Formula	Space group	System	Theory	Remark	Result
corundum (Al2O3)	-	C_Al–Mg_Al complex, charge 0, C1 symmetry, local vibrational mode: the highest of 3, mainly a stretch of O-C	DFT (r2SCAN)	its lab check passed, but had no case like this	ω_harm 1475 cm-1; vibrational frequency in the harmonic approximation with the defect's C labelled as ¹³C rather than ¹²C 1432 cm-1; harmonic vibrational frequency with ¹⁸O substituted for ¹⁶O at an O site 1.27 Å from the defect C atom 1460 cm-1
Si32P4O74 model of phosphosilicate glass with one phosphorus atom per eight silicon atoms	-	one CO2 molecule	PBE0-D3(BJ) on r2SCAN+rVV10 geometries	not checked against measurements; the glass is a bond-switching model	solution energy at the most stable site (relative to the free gas, negative if bound, median of 5 cells) -0.40 eV
gaseous RuOCl4	-	name: tetrachlorooxoruthenium	ωB97M-V//ωB97X-D3(BJ)	-	ground-state 2S + 1 value 1
gas-phase reaction Ba(NMe2)2 → BaH(NMe2) + MeN=CH2	-	-	transition-state theory on r2SCAN-D4//PBE0-D3(BJ)	not checked against measurements; the saddle lies below the separated products	lg(k∞/s⁻¹) at T = 200 °C -0.6; lg(k∞/s⁻¹) at T = 300 °C 2.9; lg(k∞/s⁻¹) at T = 400 °C 5.2
low-density amorphous InGaZnO4 (5.53 g/cm³)	-	O atom (bonded to 1 In, 1 Ga and 1 Zn; 2.84 Å from the defect) at an O vacancy (charge 0; the missing O was bonded to 3 In and 1 Ga; nearest metals In at 1.5 Å, Ga at 1.8 Å, In at 2.6 Å, In at 2.7 Å and Ga at 3.2 Å)	DFT (r2SCAN)	not checked against measurements; a learned potential made the glass; includes a lasting rearrangement of the glass; with the core hole its sign may differ	ΔEB(O 1s, initial state) with respect to the pristine-film O average -0.39 eV; initial-state contribution to the O 1s binding energy shift, referenced to the same atom with no defect present -0.13 eV
the reaction CH3C* → CH2C* + H* on Mo/Si-terminated tetragonal MoSi2(110)	-	-	harmonic transition-state theory on r2SCAN+rVV10//rev-vdW-DF2	the same calculation in rev-vdW-DF2 missed its lab check on barriers	log10(kf/s⁻¹) at 200 °C 7.4; log10(kf/s⁻¹) at 300 °C 8.2; log10(kf/s⁻¹) at 400 °C 8.8; log10(k_rev/s⁻¹) at 300 °C, per site at unit coverages 11.1
Cu(111) with an adatom	-	reaction Cu(HCOO)* + HCOOH(g) → Cu(HCOO)2* + 0.5 H2(g) at the added Cu atom (originally bonded to 3 Cu), 1.37 nm² cell	rev-vdW-DF2//r2SCAN+rVV10	not checked against measurements; a state may be metastable	reaction energy of ligand uptake -0.59 eV
cubic SiC (3C, F-43m) doped with 4.5×10²⁰ cm⁻³ Te (0.926% of the C sites)	-	neutral dopants in a periodic supercell, undoped r2SCAN lattice parameters, without SOC	TASK on r2SCAN geometries	the same calculation in HSE06 missed its lab check	m*_opt (undoped host, rigid bands, same electron concentration) 0.327 m_0; unscreened plasma frequency ħω_p (rigid-band model of the undoped host, same electron density) 1.94 eV
bare Mo(110) surface	-	Ga atom (in CH3Ga; bonded to C, and to 4 Mo of the surface) of reacted GaMe3 (split into CH3Ga (on Mo) and 2 × CH3 (on Mo)), adsorbed at an areal density of 0.89/nm²	r2SCAN+rVV10	other products may be lower	bond distance R(Ga–C) 1.96 Å; length of the shortest bond from gallium to surface molybdenum 2.58 Å; largest Ga(adsorbate)–Mo(surface) bond distance 3.09 Å; vertical position with respect to the top non-H surface atom prior to adsorption 2.0 Å
amorphous InGaZnO_x (In/Ga/Zn molar ratio 1/3/2)	-	O atom (bonded to 2 Ga and 1 Zn at 1.83 to 1.95 Å), pristine structure from quench run 2	LAK on r2SCAN geometries	such values missed their lab check; a learned potential made the glass	C_Q(¹⁷O) 4.82 MHz
B-doped wurtzite GaN with B on 20.8% of cation sites	-	zero external stress, random alloy modelled by one Ga38B10N48 SQS, no domain walls	r2SCAN+rVV10	-	clamped-ion elastic stiffness constant c33 504 GPa
one Pt adatom on Si(111):H (one H on each surface Si)	-	-	HSE06//r2SCAN+rVV10	the same calculation in r2SCAN+rVV10 missed its lab check on barriers; it lies within the top layers, so is no ordinary adatom	adatom migration barrier for hopping in the most favourable direction 0.788 eV
Sr3Hg2	P4/mbm, No. 127	r2SCAN-relaxed structure	HSE06 + Boltzmann transport with a constant mean free path	not checked against measurements; a lower, magnetic state may exist	orbital contribution to the transverse MR ratio (3-axis avg., B·λ = 100 T·nm) 3.7 %; orbital contribution to the transverse MR ratio (3-axis avg., B·λ = 1000 T·nm) 53 %; orbital Δρ∥/ρ0 averaged over three axes at Bℓ = 100 T·nm 1.4 %; orbital Δρ∥/ρ0 averaged over three axes at Bℓ = 1000 T·nm 16 %
a-In-Ga-Zn-O (In:Ga:Zn = 2:2:1) containing an H_i defect	-	structure 7, 168 atoms per cell, EF = EC, μ = ½E(H2)	DFT (r2SCAN)	a learned potential made the glass; the activation energy is too high, to judge by measurements	ΔEf(min) + ΔEm(long-range) for charge state +1 0.12 eV
reaction Me-amd* → CH3NC(CH3)NCH2* + H* on Rh(111)	-	Me-amd: N,N'-dimethylacetamidinate	harmonic transition-state theory on rev-vdW-DF2	this method missed its lab check on barriers	log10(kf/s⁻¹) at 200 °C 9.6; log10(kf/s⁻¹) at 300 °C 10.2; log10(kf/s⁻¹) at 400 °C 10.6; log10(k_rev/s⁻¹) at 300 °C, per site at unit coverages 6.0
thermal ALD of TiSi2 on Si-terminated C49-TiSi2(021) (axes a < c < b) from TiCl4, then Si2H6	-	doses: 10 Pa for 2 s then 100 Pa for 10 s, with 5 s purges	a mean-field microkinetic model on RPBE//rev-vdW-DF2 (worse than guessing on published processes)	this model missed its lab check; some by-products' volatility is assumed; no growth of TiSi2; that may be false, as this functional puts deposition too far uphill; not yet steady	net growth per cycle (GPC) of Si at 300 °C 0.0071 atoms/nm²; net growth per cycle (GPC) of Ti at 300 °C 0.00 atoms/nm²; net growth per cycle (GPC) of Si at 400 °C 0.00 atoms/nm²; net growth per cycle (GPC) of Ti at 400 °C 0.00 atoms/nm²
the gas-phase dissociation AlMe2(SiH3) → AlMe2 + SiH3	-	-	ωB97M-V//ωB97X-D3(BJ)	not checked against measurements	bond dissociation energy at 0 K 3.08 eV
Nb12O29	C2/m	-	rev-vdW-DF2	not checked against measurements; has imaginary modes; open d shells are described poorly without a U	heat of formation -2.78 eV per atom
Ga in place of one Al atom in the top plane of the Al/Sc-terminated Al3Sc(111) surface	-	-	RPBE on rescaled rev-vdW-DF2 geometries	the same calculation in rev-vdW-DF2 missed its lab check on pure metals	substitution energy E_sub with GaH3 gas minus 3/2 H2 as the Ga reservoir and solid Al as the Al reservoir -1.42 eV; impurity segregation energy, E(this site) − E(same site type 4.9 Å deep) -0.19 eV
Y+Ta co-substituted ZrO2 with the tetragonal P42/nmc structure (cation-site fractions: 3.12% Y, 3.12% Ta)	-	stress-free, Zr30YTaO64 SQS supercell, one configuration	DFT (LDA)	the same calculation in r2SCAN+rVV10 missed its lab check; functionals disagree widely	⟨ε^S⟩, static relative permittivity 42.0; smallest principal value of εr^S (static) 21.3; second-largest principal static permittivity at constant strain 49.7; largest eigenvalue of the static dielectric tensor at fixed strain 54.9
aqueous B–O bond breaking by the HF2⁻ ion in borosilicate glass modeled as the cluster [B(OH)F2-OSiH3]⁻	-	with 3 extra water molecules treated explicitly, 1 mol L⁻¹ etchant, via a dissociative pathway	PBE0-D3(BJ)/SMD//B3LYP-D4	this method missed its lab check; no saddle was found, so a constrained structure stands in for it; continuum solvation is poor at so high a charge	ΔG(separated reactants → transition state 2) for forming the B–F bond at 25 °C 84.7 kJ mol⁻¹
an isolated pair of neutral He and F atoms	-	lowest electronic state found, spin-unrestricted	scalar-relativistic r2SCAN	-	difference between the numbers of majority- and minority-spin electrons at 0.25 Å 1; difference between the numbers of majority- and minority-spin electrons at 0.3 Å 1; difference between the numbers of majority- and minority-spin electrons at 0.35 Å 1; difference between the numbers of majority- and minority-spin electrons at 0.4 Å 1; difference between the numbers of majority- and minority-spin electrons at 0.45 Å 1; difference between the numbers of majority- and minority-spin electrons at 0.5 Å 1
polar orthorhombic (Pca21) ZrO2 with Si on 6.25% of the cation sites	-	clamped to the polar phase's (111) plane at -2% biaxial strain, in its own lowest orientation, one quasi-random Zr30Si2O64 cell	r2SCAN+rVV10	the best-oriented polar phase is strongly distorted	volume per cation 33.22 Å^3; average biaxial film stress σf (compressive negative) -7.1 GPa
polar Pca2₁ phase of Hf0.5Zr0.5O2 with 3.12 cat.% Sr and compensating vacancies on 1.56% of O sites	-	(111) film, in-plane biaxial strain -2%, a single quasi-random Zr16Hf15SrO63 configuration	DFT (LDA)	not checked against measurements	lattice constant a 5.163 Å; unit-cell parameter b 4.970 Å; lattice parameter c 5.004 Å